non-crystalline InGaZnO4 formed by cooling at 270 kelvin per picosecond, In atom (bonded to 6 O at 2.12 to 2.32 Å), undefected host, quenched structure no. 8 by HSE06 on r²SCAN geometries (remark: such values missed their lab check, which had only other elements; a learned potential made the glass; the sign means little, as η is near 1) -> QCC C_Q for In-115 -93 MHz
gas-phase dissociative ionization e⁻ + Mg(tBu)Cl → Mg(tBu)⁺ + Cl + 2 e⁻ by CCSD(T)//ωB97X-D3(BJ) (remark: not checked against measurements) -> minimum energy thermochemically required for the reaction at 0 K 10.99 eV
2H-MoS2 (P63/mmc), substitutional B impurity at the S site (B_S) by HSE06 -> nearest-neighbor B-Mo distance (charge state 0) 2.08 angstrom, displacement of B from the lattice site in charge state 0 0.62 angstrom
amorphous mixed oxide of indium, gallium and zinc in the atomic proportions 10:1:1, O atom (bonded to 3 In; 3.98 Å from the defect) at an O vacancy (charge +2; the missing O was bonded to 4 In; nearest metals In at 2.1 Å, In at 2.3 Å, In at 2.7 Å, In at 2.9 Å and In at 3.2 Å) by HSE06 on r²SCAN geometries (remark: such values missed their lab check; a learned potential made the glass) -> C_Q (e²qQ/h) of ¹⁷O 3.95 MHz
oxygen vacancy near the a-Al2O3/β-Ga2O3(-201) interface, 1.1 Å into the β-Ga2O3 from interface 1, total charge +1, reaction: H in the O vacancy → the vacancy + H on a nearby anion by r²SCAN (remark: one path at one site in one model; the products have a lower arrangement; only H's modes are counted; not checked against measurements) -> zero-point energy correction to the forward activation energy, with hydrogen -0.064 eV, ZPE(TS) − ZPE(initial state), D isotope -0.045 eV, zero-point energy correction to the reverse barrier for hydrogen -0.164 eV, ΔZPE‡_rev (D) -0.116 eV, zero-point energy correction to the reaction energy, with hydrogen 0.100 eV, ΔE_ZPE (reaction, D) 0.071 eV
HfO2/SiO2 on Si(001), mean line of the regular Si atoms inside the amorphous SiO2 on the channel's upper face in a stack by r²SCAN ΔSCF on HSE06 geometries (remark: one small model of the interface; includes this model's interface dipole) -> binding-energy separation between the Si 2p core level and the VBM of Si (calibrated with one measured line) 103.11 eV
cyclo[C(CH)CHCHCHCH]* + * → cyclo[C(C)CHCHCHCH]* + H* over Rh(111) by rev-vdW-DF2 -> C-H bond length in the transition state (breaking bond) 1.58 angstrom, magnitude of the imaginary frequency at the transition state in the rigid-slab approximation 809 cm-1, net QTAIM charge on the adsorbate in the transition state -0.39 e, ZPVE correction to the forward barrier height -0.13 eV
SrHfO3 perovskite, (001)-oriented film under -1% biaxial strain, space group P21/m, pseudocubic setting with a ≤ b by LDA (remark: the same calculation in r2SCAN+rVV10 missed its lab check; r2SCAN+rVV10 missed a lab check of how strain shifts anatase's soft mode) -> a-axis soft-mode frequency 145 cm-1, soft-mode wavenumber along b 135 cm-1, soft TO mode frequency for E ∥ c 174 cm-1, relative contribution of the soft mode to the lattice dielectric constant along a 0.11, fraction of the b-axis ionic permittivity due to the soft mode 0.21, relative contribution of the soft mode to the lattice dielectric constant along c 0.16
barium-doped tetragonal ZrO2 (space group P42/nmc) with Ba on 3.12% of its cation sites and compensating vacancies on 1.56% of its O sites, epitaxially strained to the (001) plane of the polar phase at +1% biaxial strain, in its own lowest-energy orientation, single Zr31BaO63 SQS by r²SCAN+rVV10 (remark: the tetragonal cell is distorted, and is tetragonal only on average) -> mean Born effective charge on Ba atoms 2.85 e, mean Born effective charge on Zr atoms 5.36 e, mean Born effective charge on O atoms -2.68 e
a-SiO2 with a surface OH coverage of 4.1 per nm², reaction O-H* + MoCl5 → O-MoCl4* + HCl at a full inhibitor layer of butyltrihydroxysilane (bound by Si(nBu)(OH)3 + H* → SiC4H11O2* + H2O; 2.8 per nm²), less one molecule per cell,, A = 1.45 nm², P = 10 Pa by transition-state theory on optB88-vdW//r²SCAN+rVV10 (remark: not checked against measurements; one patch of a glass that a learned potential made; the slab has a lower form; with estimated vibrations) -> common logarithm of the net per-site reaction rate in s⁻¹ at 250 °C, competition from other reactions ignored 0.1, common logarithm of the net per-site reaction rate in s⁻¹ at 400 °C, competition from other reactions ignored 0.0, common logarithm of the net per-site reaction rate in s⁻¹ at 550 °C, competition from other reactions ignored -0.3
bixbyite In2O3, substitutional Pt impurity at the In site (Pt_In), lowest-energy structure taken separately for each charge by r²SCAN (remark: not checked against measurements) -> trace of the relaxation volume tensor for q = +1, EF at the VBM -5.0 Å³, trace of the relaxation volume tensor for q = +1, EF at the CBM 0.4 Å³, dΔE_f/dε for (001) in-plane biaxial strain (positive in tension), q = +1, εF = 0 at the VBM 53 meV/%, dE_f/dε for uniaxial stress ∥ [110] (ε > 0 in tension, q = +1, EF = E_VBM, min. over orientations) 17 meV/%, strain coefficient of the formation energy (tension positive) for uniaxial loading along [110] with free lateral relaxation, most positive over orientations, charge +1, Fermi level at EV 18 meV/%
S on the Si site at the Σ11 (113)[1-10] symmetric tilt grain boundary in fluorite CoSi2, areal solute density 1/0.94 nm⁻² by GGA-PBEsol (remark: not checked against measurements; the fracture surfaces are metastable) -> change in ideal work of separation per segregant atom, Rice-Wang thermodynamic model, segregant remaining at its as-fractured site (negative if embrittling) -1.35 eV
cyclo[C(CH3)CH2CH2CH2CH]* + * → cyclo[C(CH3)CH2CH2CHCH]* + H* over Pt(111) by rev-vdW-DF2 (remark: this method missed its lab check) -> activation barrier relative to the adsorbed reactant 0.67 eV, transition-state energy relative to the gas-phase reactant -0.91 eV
reaction Mo(PhEt)2* + O* → Mo(cyclo[C(CHCH3)CHCHCHCHCH])(PhEt)* + OH* on Mo(110) precovered with 4.6 O per nm², 1.75 nm² cell, PhEt: ethylbenzene by RPBE//rev-vdW-DF2 -> activation energy Ea (reference: reactants adsorbed separately) 1.77 eV
bare TiN(100), ordered monolayer of the phosphonic acid C4H11O3P (R-PO(OH)2 → RPO3H* + ½ H2, R = butyl), 3.74 molecules per nm², 1 per cell by optB88-vdW on rev-vdW-DF2 geometries (remark: not checked against measurements) -> average reaction energy per adsorbate (uncoated surface and gas as reference, negative = favourable) -3.62 eV
aqueous cleavage of the Si-O bond of Si(CH3)(OH)2-OSiH3 (a cluster model of a low-k organosilicate) by water (helped by H2PO4⁻), extra explicit waters: 3, etchant: 1 M, mechanism: associative by ωB97M-V/C-PCM//B3LYP-D4 (remark: this method missed its lab check) -> ΔGRC relative to isolated reactants (T = 25 °C) 9.5 kJ/mol, free energy ΔG of the reaction intermediate referenced to infinitely separated reactants (adduct, 25 °C) 76.9 kJ/mol, free energy of the product complex with respect to the isolated reactants at 25 °C 21.1 kJ/mol